Computed values

Task: estimate the r²SCAN+rVV10 result for the etch step (*O)3SiF + HCl(g) → (*O)2SiClF + *OH (HCl breaking the Si-O back bond) on (101) α-cristobalite SiO2 bearing 4.9 NH2 groups per nm² (supercell cross-section 1.63 nm²) (remark: the surface is metastable, as it has a lower form; charges from the smooth valence density).
Answer: sum of the Bader charges of the atoms from the gas phase at the TS -0.08 e and total Bader charge of the gas-derived atoms in the adsorbed product state -0.08 e

Q: What does r²SCAN+rVV10 give for the etch step *ZnF + HF(g) → *ZnF-F + H (on 1 O), where F is shared with Zn and Zn (HF splitting its H-F bond) on fluorinated wurtzite ZnO(0001) (5.6 bridging F nm⁻²) (site Zn initially bonded to O (1.93 Å), O (1.93 Å), O (1.94 Å) and F (2.07 Å), 1.08 nm² cell) (remark: the polar slab has an unscreened field; charges from the smooth valence density)?
A: The sum of the Bader charges of the atoms from the gas phase at the TS is -0.11 e and the total Bader charge of the gas-derived atoms in the adsorbed product state is -0.17 e.